Calculated properties

r2SCAN+rVV10//rev-vdW-DF2 run on reaction Ni(CH3CH(CH3)NC(CH2)NCH(CH3)CH3)(iPr-amd)* → Ni(iPr-amd)* + CH3CH(CH3)NC(CH2)NCH(CH3)CH3* on Si-terminated NiSi2(111), iPr-amd: N,N'-diisopropylacetamidinate (remark: the same calculation in rev-vdW-DF2 missed its lab check; close to its periodic image, so may depend on the cell's size) finished: activation barrier from the adsorbed reactant = 0.17 eV
HSE06 on r2SCAN geometries run on amorphous indium zinc oxide with an atomic In:Zn ratio of 1:2, O atom (neighbours Zn at 1.94 Å (which has 4 O), Zn at 1.94 Å (3 O), In at 2.28 Å (5 O), In at 2.35 Å (6 O); 2.55 Å from the defect) at an O vacancy (charge +1; the missing O was bonded to 4 Zn; nearest metals Zn at 1.9 Å, Zn at 1.9 Å, Zn at 2.0 Å, Zn at 2.4 Å and Zn at 3.4 Å) (remark: a learned potential made the glass; it may ionize in a larger cell; this form is never the stable one in HSE06) finished: net s spin on the atom (in its PAW sphere) = 0.006 electrons, net p spin on the atom (in its PAW sphere) = 0.044 electrons
r2SCAN+rVV10 run on one Au atom on free-standing monolayer 1H-MoSe2 with two neighbouring empty Se columns, where it lands (remark: this method missed its lab check) finished: distance from the sheet's mid-plane = 1.24 Å
HISS run on self-trapped holes (a peroxide at charge +2) in amorphous Ga2O3, on atoms within a few Å of an O site at the top of the valence band, originally bonded to Ga at 1.84 Å, Ga at 1.92 Å, Ga at 2.11 Å (remark: a learned potential made the glass; not checked against measurements, and a related check on crystals missed; one site in one model) finished: transition level below conduction band (+2/0) = 2.81 eV, transition level above valence band (+2/0) = 1.62 eV
RPBE run on cluster of 4 Mo atoms on the clean (100) surface of distorted cubic TaN, lowest-energy geometry found, no chemical reaction with the support (remark: the same calculation in r2SCAN+rVV10 missed its lab check; rests on an intact structure that is metastable against reacting with the surface; a soft, vacancy-free slab, unlike the real crystal) finished: binding energy per atom against isolated adatoms (positive if bound) = 1.36 eV, energy to detach one atom as an isolated adatom = 2.43 eV, energy per atom relative to the bulk metal = 1.68 eV, binding energy per atom against free atoms (positive if bound) = 3.97 eV, energy to split into adsorbed clusters of 2 and 2 atoms = 2.50 eV
LAK on r2SCAN geometries run on S-doped SnO2 (P42/mnm, 3.12% of O sites substituted, 1.7×10²¹ cm⁻³), periodic array of neutral dopants, at the undoped r2SCAN lattice, site symmetry m, no spin-orbit coupling (remark: not checked against measurements; another form is close in energy, and other methods may prefer it) finished: number of free carriers per dopant in the host's bands = 0.00
DFT-r2SCAN run on 4H-SiC, pair made of substitutional nitrogen on the carbon site and substitutional phosphorus on the silicon site, energetically preferred configuration in each charge state (remark: not checked against measurements) finished: relaxation volume (charge 0) = 0.4 Å³, slope of the formation energy with tensile biaxial strain in the (001) plane (charge 0) = -57 meV/%, slope of the formation energy with tensile strain under uniaxial stress along [100] (charge 0, minimum over orientations) = -61 meV/%, slope of the formation energy with tensile strain under uniaxial stress along [100] (charge 0, maximum over orientations) = 53 meV/%
DFT-r2SCAN run on amorphous In-Ga-Zn oxide (In:Ga:Zn = 1:1:2), Zn atom (bonded to 4 O; 3.61 Å from the defect) at interstitial H (charge +1; as a hydroxyl; nearest metals Ga at 2.3 Å, Zn at 2.4 Å, Zn at 2.5 Å, Zn at 2.6 Å and In at 3.1 Å) (remark: such values missed their lab check; a learned potential made the glass) finished: quadrupole coupling C_Q of ⁶⁷Zn = 15.6 MHz, field-gradient asymmetry η = 0.66
optB88-vdW//r2SCAN+rVV10 run on bare Cu(111) slab, reaction iPrOH → C3H7O* + H* (by C-H scission; iPrOH = isopropanol), surface cell area 0.88 nm² (remark: r2SCAN+rVV10 missed its lab check on barriers; a structure isn't fully relaxed) finished: activation barrier (from the adsorbed state) = 1.40 eV, transition-state energy (relative to the separated reactants) = 0.80 eV
r2SCAN+rVV10 run on OH-terminated amorphous SiO2 (4.1 OH nm⁻²), reaction [C2H3O2]* + HfCpCl3 → Cl* + [C2H3O2]Hf(C5H5)Cl2 (HfCpCl3 = trichloro(cyclopentadienyl)hafnium) at a full inhibitor layer of acetic acid (bound by AcOH + OH* → C2H3O2* + H2O; 3.4 per nm²), less one molecule per cell,, surface cell area 1.45 nm² (remark: not checked against measurements; one patch of a glass that a learned potential made; the slab has a lower form) finished: reaction energy (from the separated reactants to the adsorbed products) = -0.71 eV, reaction energy (from the separated reactants to the separated products) = 0.25 eV
LDA on r2SCAN+rVV10 geometries run on a free-standing (001) film of 3 cation layers cut from polar orthorhombic (Pca21) ZrO2, polar axis c, 1×2 cell, with 1 × (O²⁻ added on the positive face and O²⁻ taken off on the negative face) per 53 Å² cell (remark: not checked against measurements) finished: energy of the crystal that it was cut from relative to the bulk monoclinic (P21/c) phase = 40.1 meV per cation
r2SCAN+rVV10 run on (Mg, Ti)-codoped AlN in the rocksalt structure (25% and 25% of cation sites, respectively), unstressed, disorder represented by a single Al24Mg12Ti12N48 quasirandom cell finished: effective coordination number of Al = 5.9, mean bond length of Al = 2.048 Å, effective coordination number of Ti = 5.8, mean bond length of Ti = 2.055 Å, effective coordination number of Mg = 5.9, mean bond length of Mg = 2.140 Å
a collision-limit estimate on ωB97M-V//PBE0-D3(BJ) run on the gas-phase reaction ZrBr4 → ZrBr3 + Br (remark: not checked against measurements) finished: log10 of an upper bound on the high-pressure rate constant in s⁻¹ (200 °C) = -25.7, log10 of an upper bound on the high-pressure rate constant in s⁻¹ (300 °C) = -18.2, log10 of an upper bound on the high-pressure rate constant in s⁻¹ (400 °C) = -12.9
r2SCAN+rVV10 run on bare Mo(110) slab, reaction Mo(PhEt)2 → Mo(PhEt)* + PhEt* (Mo(PhEt)2 = bis(ethylbenzene)molybdenum) at a full inhibitor layer of butanal (bound by butanal → C4H7O* + ½ H2; 5.9 per nm²), less one molecule per cell,, surface cell area 1.54 nm² (remark: not checked against measurements; a structure isn't fully relaxed; from a constrained structure, not a true saddle; the inhibitors move aside, over an unknown barrier) finished: transition-state energy (relative to the separated reactants) = 7.51 eV, activation barrier (from the adsorbed state) = 8.20 eV, shift of the transition-state energy by the inhibitor (inhibited less uninhibited surface, each at its best site) = 10.77 eV
rev-vdW-DF2 run on reaction C2H5* + O* → CH3CH* + OH* on the Pt(111) surface finished: C-H distance in the transition state (breaking bond) = 1.33 Å, H-O distance in the transition state (forming bond) = 1.25 Å, magnitude of the transition state's imaginary frequency (rigid slab) = 1320 cm-1, net Bader charge on the adsorbate in the transition state = -0.44 e, zero-point correction to the forward barrier = -0.17 eV
DFT-r2SCAN run on amorphous In-Zn oxide (In:Zn = 1:3), In atom (bonded to 5 O; 3.95 Å from the defect) at interstitial H (charge -1; as H on metal; nearest metals Zn at 1.7 Å, Zn at 1.8 Å, In at 2.7 Å, Zn at 2.7 Å and Zn at 2.9 Å) (remark: such values missed their lab check, which had only other elements; a learned potential made the glass; usually not the lowest form at this charge) finished: quadrupole coupling C_Q of ¹¹⁵In = -176 MHz, field-gradient asymmetry η = 0.44
DFT-HSE06 run on ScGe (space group Cmcm), r2SCAN structure, axes c < a < b finished: product ρλ of resistivity and mean free path (constant mean free path, along a) = 52.8 ×10⁻¹⁶ Ω m², product ρλ of resistivity and mean free path (constant mean free path, along b) = 29.4 ×10⁻¹⁶ Ω m², product ρλ of resistivity and mean free path (constant mean free path, along c) = 7.38 ×10⁻¹⁶ Ω m², product ρλ of resistivity and mean free path (constant mean free path, from the conductivity's mean over directions) = 15.9 ×10⁻¹⁶ Ω m²
ωB97M-V//ωB97X-D3(BJ) run on gaseous ReOBr, name: bromooxorhenium finished: ground-state spin multiplicity = 3
TASK run on Sn on Ga's site with added F near the interface of amorphous Al2O3 on amorphous InGaZnO4, 0.6 Å into the amorphous InGaZnO4 from interface 1 (remark: one site in one model; shallow levels aren't counted) finished: stable charge across the gap of amorphous InGaZnO4 = 0.00 e
optB88-vdW//rev-vdW-DF2 run on RuAl(110) slab with Al/Ru termination and a PF3 adsorbate layer, supercell area of 1.01 nm² (remark: not checked against measurements) finished: mean adsorption energy per adsorbate (negative if bound) (1.0 per nm²) = -2.02 eV, mean adsorption energy per adsorbate (negative if bound) (2.0 per nm²) = -2.07 eV, mean adsorption energy per adsorbate (negative if bound) (3.0 per nm²) = -2.08 eV, mean adsorption energy per adsorbate (negative if bound) (3.9 per nm²) = -2.08 eV, mean adsorption energy per adsorbate (negative if bound) (4.9 per nm²) = -1.95 eV, mean adsorption energy per adsorbate (negative if bound) (5.9 per nm²) = -1.71 eV
B2GP-PLYP-D3(BJ)//ωB97X-D3(BJ) run on gas-phase dissociative electron attachment e⁻ + WO2(OiPr)2 → WO(OiPr)2 + O⁻ (remark: not checked against measurements) finished: thermochemical threshold energy at 0 K = 5.74 eV
rev-vdW-DF2 run on Ir(PF3)4/IrAl(110) with mixed Al/Ir termination (remark: some starts fell apart, so it may be short-lived) finished: net Bader charge on the adsorbate = -0.80 e, work function change on adsorption (one adsorbate per 1.79 nm²) = 0.24 eV, highest harmonic wavenumber of the adsorbate = 864 cm-1
PBE0-D3(BJ)/SMD//B3LYP-D4 run on breaking of the Ge-Si bond in a cluster model of SiGe, Ge(SiH3)(OH)2-SiH3, on reaction with HF2⁻ in the aqueous phase, 2 extra explicit H2O, [etchant] = 1 M, associative pathway (remark: this method missed its lab check) finished: Gibbs energy of the reactant complex relative to the separated reactants (25 °C) = 13.8 kJ/mol, Gibbs energy of the first transition state relative to the separated reactants (Ge-F forms and 3 H transfers, 25 °C) = 56.8 kJ/mol, Gibbs energy of the intermediate relative to the separated reactants (adduct, 25 °C) = 41.2 kJ/mol, Gibbs energy of the second transition state relative to the separated reactants (Ge-Si breaks and 2 H transfers, 25 °C) = 134.5 kJ/mol, Gibbs energy of the product complex relative to the separated reactants (25 °C) = -7.3 kJ/mol
PBEsol + non-self-consistent spin-orbit coupling on rescaled r2SCAN geometries run on WSi2 (space group I4/mmm, #139), freestanding [110]-oriented nanowire, 0.48 nm in diameter,, 6-atom W2Si4 repeat unit, axial transport at 300 K (remark: not checked against measurements; partly reconstructed from the ideal cut; run without spin, though it may be magnetic) finished: ballistic conductance (Fermi level shifted by -0.2 eV) = 2.22 G₀, ballistic conductance (Fermi level shifted by -0.1 eV) = 1.99 G₀, ballistic conductance (Fermi level shifted by +0.1 eV) = 1.11 G₀, ballistic conductance (Fermi level shifted by +0.2 eV) = 2.74 G₀
ωB97M-V//ωB97X-D3(BJ) run on gaseous HfCl2Br, name: bromodichlorohafnium finished: Hf 5d share of the extra electron's orbital in the relaxed anion = 53 %, Hf 6s share of the extra electron's orbital in the relaxed anion = 40 %, share of the extra electron's orbital in the relaxed anion that lies outside the free atoms' occupied shells = 6 %, root-mean-square radius of the extra electron's orbital in the relaxed anion = 2.0 Å
TASK run on missing O atom near the interface of amorphous Al2O3 with amorphous In3GaZn2O8, site in the amorphous Al2O3 film, 1.2 Å off interface 1, CN = 3 (Al) (remark: one site in one model; shallow levels aren't counted; a lower structure may be missing) finished: stable charge across the gap of amorphous In3GaZn2O8 = 2 e
r2SCAN+rVV10 run on surface obtained from bare rutile TiO2(110) by removing 1.7 O per nm² and incorporating 2 Br for every O lost, reaction O(surface) + Br2(g) → 2 Br(surface) + 1/2 O2(g), 1.15 nm² supercell (remark: not checked against measurements; a rebuilt layer, which a real surface needn't reach; sensitive to the slab's thickness) finished: mean reaction energy (from zero up to this coverage) = 0.17 eV
HSE06+D3(BJ)//r2SCAN+rVV10 run on Pt2/MoS2 monolayer, freestanding, with 1 in 16 top S atoms vacant, no reaction with the surface (remark: the same calculation in r2SCAN+rVV10 missed its lab check; only one of the forms has an atom in the vacancy; a much lower form may have been missed; the flat form isn't level) finished: energy of the heaped or upright form less the flat-lying form = 3.88 eV
r2SCAN on r2SCAN+rVV10 geometries run on Ru(0001) (clean surface), surface Ru atom (bonded to 9 Ru, and to N of the adsorbate; level with the adsorbate-free surface's top heavy atom) beside intact adsorbed 1,2,4-triazole, θ = 0.99 nm⁻² finished: Bader charge of Ru (ground state) = 0.12 e, Bader charge of Ru (with the core hole, counting its charge) = -0.17 e
r2SCAN+rVV10 run on one Y atom on free-standing monolayer graphene with a pore from four removed atoms (one C and its three nearest neighbours) edged by 6 atoms each bearing one H (remark: not checked against measurements; leaving the opening costs more) finished: barrier to pass through the sheet from where it lands = 0.45 eV
LAK on r2SCAN geometries run on amorphous In-Ga-Zn oxide (In:Ga:Zn = 4:2:3), In atom (neighbours O at 2.11, 2.11, 2.20, 2.21 and 2.53 Å; H at 1.79 Å; nearest metal Ga at 3.32 Å; 1.79 Å from the defect) at an O vacancy holding one H (charge -1; as H on metal; the missing O was bonded to 3 In; nearest metals In at 1.7 Å, In at 2.1 Å, In at 2.3 Å, Ga at 3.0 Å and Zn at 3.1 Å) (remark: such values missed their lab check, which had only other elements; a learned potential made the glass; it may ionize in a larger cell; metals trap two of the electrons, and in HSE06 such forms are almost never as stable as charge +1) finished: quadrupole coupling C_Q of ¹¹⁵In = 301 MHz, field-gradient asymmetry η = 0.70
binary-encounter-Bethe (BEB) theory on Hartree-Fock orbitals with an ωB97M-V threshold run on gaseous SnMe3(OiPr), name: isopropoxotrimethyltin (remark: not checked against measurements) finished: peak total electron-impact ionization cross section = 22.0 Å², electron energy at the peak of the ionization cross section = 74 eV